Simulation summary

| Crystal | Space group | Case | Theory | Remark | Result |
|---|---|---|---|---|---|
| Y-doped m-Hf0.5Zr0.5O2 (P21/c), 12.5 cat% Y, with 3.12% compensating O vacancies | - | clamped to the polar phase's (001) plane at -2% biaxial strain, in its own lowest orientation, one quasi-random Hf14Zr14Y4O62 cell | r2SCAN | not checked against measurements | energy relative to the polar Pca21 film -13.1 meV per formula unit |
| gallium and lutetium co-doped zinc blende AlN, 8.33 at.% Ga and 8.33 at.% Lu on the cation sublattice | - | stress-free, one quasi-random Al40Ga4Lu4N48 cell | r²SCAN+rVV10 | the same calculation in HSE06 missed its lab check | theoretical band gap (counting any defect levels) 3.70 eV |
| reaction Mo(acac)3(g) + 15/16 Si2H6(g) → Mo(s) + 15/8 SiH3OC(CH3)(CHC(CH3)(O))(g) + 9/16 CH2CCHCCH(g) + 9/16 CH3CHO(g) + 27/16 HCHO(g) | - | acac: acetylacetonate | ωB97M(2) with measured sublimation enthalpies | the same calculation in ωB97M-V missed its lab check | reaction enthalpy at 298 K 4.00 eV |
| intermediate in the aqueous cleavage of the Si-C bond of Si(OH)3-CF3 (a cluster model of a low-k film, as made or after a plasma) by F⁻ | - | 3 further explicit waters, etchant at 1 mol/L, associative path; at this point: adduct | ωB97M-V/SMD//B3LYP-D4 | - | Si-C Wiberg bond order (bond to the leaving group) 0.59; intrinsic atomic orbital charge on the central Si 1.79 e; intrinsic atomic orbital charge on the leaving C 0.54 e; Si-F Wiberg bond order (new bond) 0.49 |
| α-Al2O3 | - | Au(i) defect, in the lowest form on its migration path | HSE06 | not checked against measurements | relaxation volume (charge +1, Fermi level at the valence band top) 24.1 Å³; relaxation volume (charge +1, Fermi level at the conduction band bottom) 32.3 Å³ |
| gaseous MoO2Cl | - | name: chlorodioxomolybdenum | G0W0@ωB97X-D3(BJ)//ωB97X-D3(BJ) | not checked against measurements | binding energy of occupied level 7 (counted from the highest, with levels of like energy grouped) 14.2 eV; binding energy of occupied level 8 (counted from the highest, with levels of like energy grouped) 14.4 eV; binding energy of occupied level 9 (counted from the highest, with levels of like energy grouped) 14.5 eV; binding energy of occupied level 10 (counted from the highest, with levels of like energy grouped) 15.0 eV; binding energy of occupied level 11 (counted from the highest, with levels of like energy grouped) 15.3 eV; binding energy of occupied level 12 (counted from the highest, with levels of like energy grouped) 25.3 eV |
| ferroelectric LiTaO3 | R3c | Fe on Ta's site | DD-RSH-CAM | less sure for a partly filled d or f shell; the carriers may be the host's own; a charge may not be stable; this method missed its lab check | transition level above valence band (+3/+1) 1.91 eV; transition level below conduction band (+3/+1) 4.63 eV |
| Cl-covered Ge(001)-2×1 | - | reaction Si2H6(g) + Cl* → SiH3* + SiH3Cl(g) (exchange with a surface group; the two bonds swap partners) at a surface Ge atom, 2.56 nm² cell | transition-state theory on ωB97M-V//r²SCAN+rVV10 | not checked against measurements | log10 of the rate of crossing the barrier in s⁻¹ (from the gas at 1 Torr, per free site, 300 °C) -14.2; log10 of the rate of crossing the barrier in s⁻¹ (from the gas at 1 Torr, per free site, 400 °C) -11.9; log10 of the rate of crossing the barrier in s⁻¹ (from the gas at 1 Torr, per free site, 500 °C) -10.1; log10 of the rate constant of crossing the barrier in s⁻¹ (from the adsorbed state, 300 °C) -6.2; log10 of the rate constant of crossing the barrier in s⁻¹ (from the adsorbed state, 400 °C) -3.6; log10 of the rate constant of crossing the barrier in s⁻¹ (from the adsorbed state, 500 °C) -1.7 |
| SiH2Cl2 adsorbed on Si-terminated Mo3Si(110) precovered with 14.8 F per nm² | - | 1.35 nm² cell | optB88-vdW//rev-vdW-DF2 | the same calculation in rev-vdW-DF2 missed its lab check on clean surfaces; the surface itself rearranges; the layer rearranges into a lower form than its reference; it may split as it lands; an adsorbed state may be short-lived; may include a further rebuilding of the surface; it binds differently on the clean surface | change in adsorption energy from the clean surface (positive if weaker) 0.98 eV |
| reaction Cu(P(CH3)3)(acac)* → Cu(P(CH3)3)* + acac* on Al-terminated θ-CuAl2(001) precovered with 10.9 Al per nm² | - | 1.83 nm² cell, acac: acetylacetonate | harmonic transition-state theory on RPBE//rev-vdW-DF2 | the surface itself rearranges; an adsorbed state may be short-lived; it may split as it lands; the saddle has no imaginary mode on a rigid slab; an earlier saddle may be higher | log10 of the forward rate constant in s⁻¹ (200 °C) 11.2; log10 of the forward rate constant in s⁻¹ (300 °C) 11.4; log10 of the forward rate constant in s⁻¹ (400 °C) 11.6 |
| Nb | Im-3m | diffusion of interstitial Ag | PBEsol on r²SCAN geometries | the same calculation in r2SCAN missed its lab check | energy of the highest saddle above the substitutional guest 4.15 eV |
| gas-phase ligand exchange Rh(hfac)(CO)2 + SiH2I2 → RhI(CO)2 + SiH2IOC(CF3)(CHC(CF3)(O)) | - | hfac: hexafluoroacetylacetonate | transition-state theory with Eckart tunneling on PBE0-D3(BJ)//ωB97X-D3(BJ) | not checked against measurements | log10 of the rate constant in cm³ molecule⁻¹ s⁻¹ (100 °C, high-pressure limit) -25.9; log10 of the rate constant in cm³ molecule⁻¹ s⁻¹ (200 °C, high-pressure limit) -23.9; log10 of the rate constant in cm³ molecule⁻¹ s⁻¹ (300 °C, high-pressure limit) -22.5; log10 of the rate constant in cm³ molecule⁻¹ s⁻¹ (400 °C, high-pressure limit) -21.6 |
| Hf1 O4 Zr1 | Pc | (F(O) + F(O)) complex, polar orthorhombic phase, Hf and Zr in alternate (001) planes, charge -1, spin 1/2, on the O site with 1 Hf and 2 Zr at a mean 2.11 Å and the O site with 1 Hf and 2 Zr at a mean 2.11 Å, about C1 symmetry, nucleus: Zr with 5 O at 2.17 to 2.80 Å and 2 F at 2.20 to 2.32 Å, with the most spin | HSE06 | not checked against measurements; this charge is never the stable one | quadrupole coupling eQVzz/h of ⁹¹Zr -16.5 MHz; field-gradient asymmetry η 0.83 |
| gaseous RhBr(CO)2 | - | name: bromodicarbonylrhodium | binary-encounter-Bethe (BEB) theory on Hartree-Fock orbitals with an ωB97M-V threshold | not checked against measurements | total electron-impact ionization cross section at 10 eV 0.0831 Å²; total electron-impact ionization cross section at 12 eV 0.922 Å² |
| hydroxylated α-cristobalite SiO2(101) (single silanols, 4.9 OH/nm²) | - | surface O atom (bonded to Si, and to Zr of the adsorbate; level with the adsorbate-free surface's top heavy atom; one of 2 alike) beside the adsorbed product of the step O-H* + O-ZrCl3* → (O)2ZrCl2* + HCl (earlier: ZrCl4 binds at O-H and loses Cl as HCl), coverage 0.61 per nm² | PBEsol ΔSCF on r²SCAN+rVV10 geometries | its lab check passed, but had no case like this; the product may have lower forms | core-level O 1s binding energy (from the vacuum level of the adsorbate-free surface, calibrated to one measured line) 537.46 eV; core-level O 1s binding-energy shift (relative to the substrate's own line) -0.49 eV |
| a-InGaZnO4 model prepared by cooling at 3 K/ps | - | In atom (bonded to 5 O; 2.63 Å from the defect) at interstitial H (charge -1; as a hydroxyl; nearest metals Ga at 2.3 Å, Zn at 2.4 Å, Zn at 2.5 Å, Zn at 2.6 Å and In at 2.6 Å) | HSE06 on r²SCAN geometries | such values missed their lab check, which had only other elements; a learned potential made the glass; it may ionize in a larger cell; metals trap two of the electrons, and in HSE06 such forms are almost never as stable as charge +1 | quadrupole coupling C_Q of ¹¹⁵In -230 MHz |
| H2* dissociation to 2 H* on Ru(10-15) + 2.4 PhEt/nm² | - | 1.69 nm² cell, PhEt: ethylbenzene | harmonic transition-state theory on rev-vdW-DF2 | this method missed its lab check on clean surfaces' barriers; getting through the layer probably has a higher barrier; no saddle, as the path falls straight to the products | log10 of the backward rate constant in s⁻¹ (300 °C, per site at unit coverages) 1.5; log10 of the reaction probability per collision from the gas (300 °C, if the layer doesn't block it) -1.9 |
| Pd2 Si1 | P-62m | Mn(Pd) defect, the lowest of the inequivalent sites | PBEsol on r²SCAN geometries | not checked against measurements | solution energy (against bulk Mn and bulk Pd) 1.15 eV |
| organosilicate glass (SiCOH) with CH2 as a quarter of its bridges (modelled as Si32C16O48H32) | - | reaction Si-C + H2S → Si-SH + H-C of one molecule with one Si-C bond, lowest found in a search over such bonds | PBE0-D3(BJ) on r²SCAN+rVV10 geometries | the same calculation in r2SCAN+rVV10 missed its lab check on reaction energies; the glass is a bond-switching model | reaction energy (from the free gas and the empty glass, negative if favourable) -0.74 eV |
| amorphous Si3N4 with NH2 and NH surface densities of 4.3 and 4.3 nm⁻² | - | etch step (*N)3SiF + HCl(g) → (*N)2SiClF + *NH (HCl breaking the Si-N back bond), at the Si that starts bonded to F at 1.60, N at 1.73, N at 1.76 and N at 1.78 Å, whose 1.73 Å bond breaks, 1.16 nm² cell | transition-state theory on HSE06-D3(BJ)//r²SCAN+rVV10 | r2SCAN+rVV10 missed its lab check on barriers; a higher saddle may lie on the way; a lower path may exist; its edge-sharing tetrahedra may be unusually reactive; one patch of a glass that a learned potential made; one site of one small amorphous model; the surface is metastable, as it has a lower form | log10 of the rate of crossing the barrier in s⁻¹ (from the gas at 1 Torr, per free site, 250 °C) -4.5; log10 of the rate of crossing the barrier in s⁻¹ (from the gas at 1 Torr, per free site, 600 °C) -1.9 |
| glassy GaF3 | - | ligand transfer F* + SiCl2(CH3)2 → Cl* + SiFCl(CH3)2, which hands Cl to a top Ga atom (originally bonded to 5 F), 1.39 nm² cell | rev-vdW-DF2//r²SCAN+rVV10 | not checked against measurements; one site of one small amorphous model | energy of the most strongly bound state found (relative to the separated reactants) -1.26 eV; reaction energy (from the most strongly bound state found to the separated products) 0.45 eV |
| interstitial H in amorphous In-Ga oxide (In:Ga = 1:5) | - | - | HSE06 + transition-state theory with r²SCAN prefactors | a learned potential made the glass; the activation energy is too high, to judge by measurements | standard deviation over samples of the activation energy of the defect's diffusivity (charge +1, 100 to 400 °C) 0.13 eV |
| solution-phase reaction H3PO4 + Zr(OH)3(OZrF2(OH)) → ZrF2(OH)(OP(O)(OH)2) + Zr(OH)4 (solvent: water) | - | undissociated molecules at 1 mol/L in pure water, no explicit solvent | r²SCAN-D4/SMD//B3LYP-D4 | checked against only a few measurements | Gibbs energy of reaction at 25 °C -6.8 kJ/mol |
| product complex of the gas-phase ligand exchange SiH(N(CH3)2)3 + Zn(C2H5)2 → Si(CH2CH3)(N(CH3)2)3 + ZnH(C2H5) | - | singlet | r²SCAN-D4//ωB97X-D3(BJ) | not checked against measurements | enthalpy at 298 K relative to the separated reactants -77.6 kJ/mol |